DD-r²SCAN + one-dimensional multiphonon theory with HSE06 coupling run on monoclinic HfO2 (space group P21/c, monoclinic), complex of F replacing O and In replacing Hf (F_O–In_Hf), on O bonded to 3 Hf at 2.08 Å on average, magnetization 1 μB per cell at charge +1 and 0 μB per cell at charge 0 (remark: the host also self-traps holes; from an extrapolated curve; near or past the s-wave limit, so it only shows fast capture; such values missed their lab check badly, and real capture can be far faster) finished: σ_p (direct multiphonon, 300 K, q = 0) = 4e-14 cm²
ωB97M-V/C-PCM//B3LYP-D4 run on OH⁻-induced Si–C bond scission in Si(OH)3–CH3 (low-k OSG cluster model) in aqueous solution, no further explicit solvent waters, etchant at 1 M, associative pathway (remark: this method missed its lab check; with so few waters the separated reactants lie too high, so the etchant seems too reactive) finished: relative Gibbs energy of the pre-reactive complex (25 °C, separated reactants as zero) = -60.9 kJ/mol, ΔG of TS1 for Si-O bond formation at 25 °C with respect to the separate reactants = -7.3 kJ/mol, free energy ΔG of the reaction intermediate referenced to infinitely separated reactants (adduct, 25 °C) = -31.0 kJ/mol, Gibbs free energy of TS2 (Si–C bond cleavage with H transfer) relative to the separated reactants at 25 °C = 38.8 kJ/mol, relative free energy of the product complex (PC) at 25 °C, with the sum of the isolated reactants set to zero = -139.8 kJ/mol
ωB97M-V//ωB97X-D3(BJ) run on gas-phase dissociative ionization e⁻ + ScCp2Br → ScCp2⁺ + Br + 2 e⁻ (remark: not checked against measurements) finished: E_th (thermochemical, 0 K) = 9.45 eV
DD-r²SCAN run on wurtzite AlN (space group P63mc, hexagonal), complex of Ti replacing Al and Zr replacing Al (Ti_Al–Zr_Al), charge-state-specific ground-state geometry (remark: not checked against measurements) finished: charge-state transition level (0/+) referenced to the VBM = 4.64 eV, pressure coefficient of ε(+1/0) − E_V = 6 meV/GPa, ∂(E_CBM − ε(+1/0))/∂P = 38 meV/GPa
a collision-limit estimate on CCSD(T)//PBE0-D3(BJ) run on gas-phase reaction YCl3(thf) → YCl3 + THF, thf: tetrahydrofuran (remark: not checked against measurements) finished: log10 of an upper bound on the high-pressure rate constant in s⁻¹ at 200 °C = 0.5
HSE06 ΔSCF run on HfO2 on (001) germanium, Ge atom (bonded to 1 Cl at 2.22 Å and 3 Ge at 2.43 to 2.55 Å; bonded to the added Cl; 0.8 Å into the Ge from the interface) at a Ge dangling bond (backed by three Ge) with added Cl (charge 0; 0.2 Å into the amorphous HfO2 from the interface) in a stack (remark: atoms' shifts narrowly missed their lab check; one small model of the interface; includes a wider rearrangement of the stack) finished: Ge 2p XPS chemical shift from the mean binding energy inside the defect-free germanium = 0.59 eV
r²SCAN+rVV10 run on V_O–N complex near the a-SiO2/1L-MoS2 interface, a-SiO2 side of interface 1, d = 1.8 Å (remark: one site in one model; includes a wider rearrangement of the stack; not checked against measurements) finished: E_b (>0 bound, free N atom reference) with E_F at the VBM of ML MoS2 = 5.02 eV
r²SCAN+rVV10 run on amorphous ZrSiO4, reaction Si-O + NH3 → Si-NH2 + H-O of one molecule with one Si-O bond, at one 1.64 Å bond picked for a low transition state, with the attacked Si bonded to 4 O, and the leaving O to 1 Si and 2 Zr at angles of 100° and 137° to the bond (remark: barely checked against measurements; a learned potential made the glass; other bonds change too; probably about 0.2 eV too low, to judge by coupled cluster on molecules; the search is unsure in glasses with a metal) finished: reaction barrier measured from the free molecule and the empty glass = 0.17 eV
CCSD(T)//ωB97X-D3(BJ) run on gas-phase ion-pair dissociation e⁻ + TaF5(AsH3) → TaF4(AsH3)⁺ + F⁻ + e⁻ (remark: not checked against measurements) finished: E_th (thermochemical, 0 K) = 9.50 eV
RPBE run on Si at a Σ = 11 (113)[1-10] symmetric tilt GB in body-centred cubic W, 1.00 nm² per solute atom (remark: the same calculation in r2SCAN missed its lab check) finished: lowest segregation energy, referenced to a substitutional site in bulk W (negative values favour segregation) = -1.71 eV
PBEsol on HSE06 geometries run on wurtzite GaN, complex of Sc replacing Ga and a N vacancy (Sc_Ga–V_N), charge +2, spin 1/2, about Cs symmetry, nucleus: Sc with 3 N at 2.02 to 2.05 Å, part of the defect and with the most spin (remark: transition-metal guests' couplings missed their lab check) finished: isotropic component of the ⁴⁵Sc hyperfine interaction = 151 MHz, b(⁴⁵Sc) (where A_∥ = a + 2b) = 17.3 MHz
LAK on r²SCAN geometries run on amorphous In-Ga oxide (In:Ga = 1:1), O atom (bonded to 2 In and 1 Ga; 3.18 Å from the defect) at an O vacancy holding two H (charge 0; as two H on metals; the missing O was bonded to 2 In and 1 Ga; nearest metals Ga at 1.7 Å, In at 2.2 Å, In at 2.2 Å, In at 3.6 Å and Ga at 3.7 Å) (remark: such values missed their lab check; a learned potential made the glass) finished: C_Q(¹⁷O) = 3.53 MHz
RPBE on r²SCAN geometries run on Os-Al compound OsAl (space group Pm-3m, cubic), Co replacing Al (Co_Al) finished: atomic magnetic moment of cobalt = 0.93 μ_B
r²SCAN+rVV10 run on bilayer of α-In2Se3-type Ga2Te3 (fourfold side down) in AbBcA BaAcB stacking, site letters run upward through the stack, cations lowercase and anions uppercase (remark: not checked against measurements; rough, as the gap is nearly or fully closed; a layer's own planes slip at some shifts, so it may keep its form only by symmetry) finished: ΔV (top vacuum − bottom vacuum) = -1253.1 mV, 2D electron density lost by the bottom layer to the top layer = -12.16 ×10¹² cm⁻²
DD-r²SCAN run on anatase (TiO2), N replacing O (N_O), net magnetization 1 μB (q = +4), 2 μB (q = +3), metastable geometry for q = +4 (remark: it has rearranged away from the named sites; one charge is never the lowest (negative U); such values missed their lab check) finished: reorganisation energy λ for q = +4, starting at the q = +3 equilibrium geometry = 2.27 eV
PBEsol on rescaled r²SCAN geometries (VASP) run on Au (space group Fm-3m, cubic), substitutional Mg solute on the Au site at a coherent (111) twin boundary, referenced to the corresponding site in the bulk crystal (remark: not checked against measurements) finished: segregation energy in a hexagonally stacked layer 0.0 Å from the fault centre = -0.007 eV, E_site at d = 2.4 Å from the fault center (cubic layer) = -0.012 eV
GGA-PBEsol run on baddeleyite (ZrO2), complex of F replacing O and an O vacancy (F_O–V_O), at the global minimum of its migration energy profile (remark: a rival form or path lies close; not checked against measurements) finished: lowest principal elastic dipole moment at charge +1 and E_F = E_v (positive sign: defect expands the lattice) = -4.8 eV, elastic dipole tensor, middle principal component, q = +1, E_F at VBM, positive if the defect expands the lattice = -1.7 eV, maximum principal elastic dipole, charge +1, E_F − E_VBM = 0 (positive for expansion) = 1.8 eV
r²SCAN run on diamond cubic Si, substitutional K impurity (K_Si), q = 0, 1 unpaired e⁻, off-site K (remark: rough, as an atom is too loosely held to be harmonic) finished: minimum principal value of the onsite force-constant tensor Φ_ii of the potassium atom = 1.9 eV/Å², on-site force constant of K along the intermediate principal axis = 4.1 eV/Å², on-site spring constant k_max of potassium in the direction of greatest stiffness = 6.0 eV/Å²
HSE run on 3C-SiC (space group F-43m), C on Si's site next to a vacancy of Si, in its lowest form at each charge (remark: the spin is unsure; not checked against measurements) finished: Ω_rel at q = 0 = -6.7 Å³, min. slope of formation energy vs. (001) biaxial tensile strain across orientational variants of the defect, charge 0 = 52 meV/%, biaxial strain coefficient of the defect formation energy ((001) plane, tensile positive), highest value over all orientations, charge state 0 = 166 meV/%, dE_f/dε for uniaxial stress ∥ [110] (ε > 0 in tension, q = 0, min. over orientations) = 5 meV/%, strain derivative of the defect formation energy for uniaxial stress along [110] (tensile strain positive), charge state 0, maximum over defect orientations = 98 meV/%
r²SCAN run on bismuth-doped 4H-SiC (P6_3mc) with [Bi_C] = 7.6×10²⁰ cm⁻³ (1.56% of that sublattice), charge-neutral periodic doping, hexagonal site bonded to 4 silicon atoms, cell fixed to the undoped r2SCAN lattice, dopant site symmetry 3m, no spin-orbit interaction (remark: not checked against measurements; another form is close in energy, and other methods may prefer it; the valence band edge is ill-defined) finished: ΔE on doping of the lowest split VBM level = -0.171 eV, Bloch spectral weight of the lowest level of the split VBM = 67 %, change in energy with doping of the next-to-lowest level arising from valence band edge splitting = 0.531 eV, spectral weight in the next-to-lowest level arising from valence band edge splitting = 28 %
HSE run on zinc-blende CdS, Ir replacing Cd (Ir_Cd), Δμ_i = 0 for all elements, relative to the elemental phases (remark: a hybrid suits this metal reservoir poorly; not checked against measurements) finished: ΔH_f (E_F = E_VBM + E_g/2) = 3.12 eV, most stable charge state with the Fermi level at midgap = 0.00 e, E_f(q = +3, E_F = E_VBM) = 1.57 eV, E_f(q = +2, E_F = E_VBM) = 1.61 eV, E_f(q = +1, E_F = E_VBM) = 2.13 eV, E_f(q = 0, E_F = E_VBM) = 3.12 eV
r²SCAN run on amorphous In-Ga-Zn oxide (In:Ga:Zn = 3:2:1), O atom (bonded to 2 In and 1 Ga; 3.78 Å from the defect) at interstitial H (charge -1; as H on metal; nearest metals In at 1.9 Å, In at 1.9 Å, Zn at 2.3 Å, In at 2.7 Å and Ga at 3.3 Å) (remark: such values missed their lab check; a learned potential made the glass; usually not the lowest form at this charge) finished: C_Q(¹⁷O) = 5.88 MHz, electric-field-gradient (EFG) asymmetry η = 0.24
r²SCAN molecular dynamics run on initially bare Mo(110), then modified (added H: 1.2 per nm²), recoil ejection of MoH from the surface, kick along the outward normal to the group MoH as a whole with ligands that it shared with its neighbours, which has 10 Mo-Mo and 2 H-Mo bonds to the surface and whose Mo lies 1.11 Å below the highest atom, 0.84 nm² cell at 0 K (remark: not checked against measurements) finished: estimated outward kinetic energy of the ejected Mo atom after a recoil of 7.852 eV = 0.17 eV, estimated outward kinetic energy of the ejected Mo atom after a recoil of 12.19 eV = 4.53 eV
HSE06 ΔSCF on r²SCAN+rVV10 geometries run on hydroxylated α-Al2O3 (0001) facet with bridge-bonded OH at a surface concentration of 15.3/nm², Al atom (in C4H13AlNO; bonded to H, O and N, and to 3 O of the surface) of the adsorbed product of the step O-AlH2(NEtMe2)* + H2O → O-AlH(OH)(NEtMe2)* + H2 (earlier: AlH3(NEtMe2) binds at O-H and loses H as H2), θ = 0.73 nm⁻² (remark: its lab check passed, but had no case like this; its calibration, in a metal, may not carry over; the product may have lower forms) finished: Al 2p3/2 BE (vs. E_vac of the adsorbate-free surface, one-point calibration to experiment) = 77.31 eV